First-principles data

compound, symmetry, functional, remark, excess enthalpy over a mechanical mixture of Pm3̄m LaY₃Se₄ and Pm3̄m LaBi₃Se₄ [meV per atom]
BiLaSe₄Y₂, #123, DFT-LDA, doubtful: the cell and its end members may not have kept one structure, 53.02
Bi₂LaSe₄Y, #123, PET-OMat-S (machine-learned potential), doubtful: the cell and its end members may not have kept one structure, 61.78